Calculated properties

PBEsol ΔSCF on r2SCAN geometries gives a defect pair of F replacing C and a Si vacancy (FC–VSi) in 4H-carborundum in P63mc (4H polytype, charge -1, on the Si site with 4 C at 1.88 to 1.89 Å and the C site with 4 Si at 1.88 to 1.90 Å, atom: C with 3 Si at 1.77 to 1.79 Å, 2.0 Å from the defect) (remark: such values missed their lab check) a carbon 1s core-electron binding energy minus its value at the same site in the defect-free lattice of -2.21 eV and a ΔEB(C 1s) relative to the perfect-crystal C site average of -2.24 eV.
r2SCAN ΔSCF on r2SCAN+rVV10 geometries gives a C atom (in C5H2F5O2; bonded to 2 C and O; one of 2 alike) of reacted hexafluoroacetylacetone (enol) (split into C5H2F5O2 (on Ti) and F (on Ti)) on bare TiN(100) (coverage 0.86 per nm²) (remark: not checked against measurements; other products may be lower) a core-level C 1s binding-energy shift (relative to C bonded to O and 2 C in gaseous Hhfac, 1.31, 1.36 and 1.52 Å from its heavy neighbours, after adding the adsorbate-free surface's work function) of -4.53 eV, an initial-state part of the C 1s shift (relative to C bonded to O and 2 C in gaseous Hhfac, 1.31, 1.36 and 1.52 Å from its heavy neighbours, after adding the adsorbate-free surface's work function) of -2.50 eV and a final-state (screening) part of the C 1s shift (relative to C bonded to O and 2 C in gaseous Hhfac, 1.31, 1.36 and 1.52 Å from its heavy neighbours, after adding the adsorbate-free surface's work function) of -2.03 eV.
RPBE ΔSCF on r2SCAN+rVV10 geometries predicts that a C atom (bonded to H and 2 C, and to Ru of the surface; one of 2 alike) of intact adsorbed pyrrole on bare RuAl(110) (coverage 1.00 per nm²) (remark: not checked against measurements) has a core-level C 1s binding-energy shift (relative to C bonded to H and 2 C in gaseous pyrrole, after adding the adsorbate-free surface's work function) of -1.08 eV.
RPBE ΔSCF on r2SCAN+rVV10 geometries predicts that a C atom (in CH3Ga; bonded to 3 H and Ga) of reacted GaMe3 (split into CH3Ga (on Ir) and 2 × CH3 (on Ir)) on Ir(111)-(2×2) with 0.25 ML of O in fcc sites (surface coverage 0.98 nm⁻²) (remark: not checked against measurements; other products may be lower) has a work-function-corrected C 1s BE shift (adsorbate-free surface Φ added) relative to C coordinated to 3 H and one Ga in trimethylgallium (TMG) vapor of -0.29 eV.
HSE06 ΔSCF on r2SCAN+rVV10 geometries gives a C atom (bonded to N and 2 C; one of 2 alike) of intact adsorbed benzotriazole on adsorbate-free Si(100) with buckled Si-Si dimers in a p(2×2) arrangement (surface coverage 0.85 nm⁻²) (remark: not checked against measurements; less sure, as electrons probably drifted into a level that the hole pulls down) a core-level C 1s binding-energy shift (relative to C bonded to N and 2 C in gaseous benzotriazole, 1.38, 1.40 and 1.41 Å from its heavy neighbours) of -0.09 eV.
r2SCAN ΔSCF on r2SCAN+rVV10 geometries gives a C atom (bonded to H and 2 C) of intact adsorbed pyrrole on bare C54-TiSi2(001) (coverage 0.64 per nm²) (remark: not checked against measurements; the thin slab distorts; the surface is metastable, as it has a lower form) a core-level C 1s binding-energy shift (relative to C bonded to H and 2 C in gaseous pyrrole, after adding the adsorbate-free surface's work function) of -1.55 eV, an initial-state part of the C 1s shift (relative to C bonded to H and 2 C in gaseous pyrrole, after adding the adsorbate-free surface's work function) of 1.15 eV and a final-state (screening) part of the C 1s shift (relative to C bonded to H and 2 C in gaseous pyrrole, after adding the adsorbate-free surface's work function) of -2.70 eV.
PBEsol ΔSCF on r2SCAN+rVV10 geometries gives a C atom (in C2H6N; bonded to 3 H and N; one of 2 alike) of the adsorbed product of the step SiMe3(NMe2) → SiMe3* + NMe2* on adsorbate-free Mo(110) (surface coverage 0.89 nm⁻²) (remark: not checked against measurements; the product may have lower forms) a C 1s core-electron binding energy shift (ΔCEBE) from C with 3 H and one N as bonded neighbours in an isolated DMATMS molecule, adsorbate-free work function added of -1.09 eV.
PBEsol ΔSCF on r2SCAN+rVV10 geometries predicts that a C atom (bonded to 3 H and C; 2.3 Å above the adsorbate-free surface's top heavy atom) of intact adsorbed AlEt3 on bare m-HfO2(-111) surface (surface coverage 0.76 nm⁻²) (remark: not checked against measurements) has a ΔEB(C 1s) relative to C bound to 3 H and C in the free Al(C2H5)3 molecule of -1.06 eV.
r2SCAN ΔSCF on r2SCAN+rVV10 geometries gives a C atom (in C2H4O; bonded to H, O and C, and to N of the surface) of reacted MeCHO (inserted into a surface Si-N bond) on amorphous Si3N4 surface with 4.3 NH2 and 4.3 NH groups per nm² (surface coverage 0.86 nm⁻²) (remark: not checked against measurements; one small patch, and a learned potential made the glass; the surface is metastable, as it has a lower form; other products may be lower) a core-level C 1s binding-energy shift (relative to C bonded to H, O and C in gaseous MeCHO) of -2.98 eV, an initial-state part of the C 1s shift (relative to C bonded to H, O and C in gaseous MeCHO) of -0.99 eV and a final-state (screening) part of the C 1s shift (relative to C bonded to H, O and C in gaseous MeCHO) of -1.99 eV.
RPBE ΔSCF on r2SCAN+rVV10 geometries predicts that a C atom (bonded to 2 H, C and Ga; one of 3 alike) of intact adsorbed GaEt3 on Ru(0001) with a quarter monolayer of atomic oxygen adsorbed at hcp hollows in a (2×2) arrangement (surface coverage 0.99 nm⁻²) (remark: not checked against measurements; at best metastable, as a reacted form is lower) has a core-level C 1s binding-energy shift (relative to C bonded to 2 H, C and Ga in gaseous GaEt3, after adding the adsorbate-free surface's work function) of -1.16 eV.
PBEsol ΔSCF on r2SCAN+rVV10 geometries predicts that a C atom (bonded to 3 H and In, and to Al of the surface) of intact adsorbed InMe3 on amorphous Al2O3 with 7.2 F per nm² (coverage 0.90 per nm²) (remark: not checked against measurements; one small patch, and a learned potential made the glass; the surface is metastable, as it has a lower form; at best metastable, as a reacted form is lower; a bond of the surface opens) has a C 1s core-level shift (CLS) referenced to C with 3 H and one In as bonded neighbors in the free TMIn molecule of 0.98 eV.
PBEsol ΔSCF on r2SCAN+rVV10 geometries gives a C atom (bonded to H and 2 C, and to Ga of the surface) of intact adsorbed MgCp2 on bare amorphous InGaZnO4 (coverage 0.86 per nm²) (remark: not checked against measurements; one small patch, and a learned potential made the glass; partly dissociated, with a bond stretched by over 18%; at best metastable, as a reacted form is lower) a C 1s CLS (zero at C attached to H, 2 C and Mg in gas-phase Mg(Cp)2) of -0.60 eV.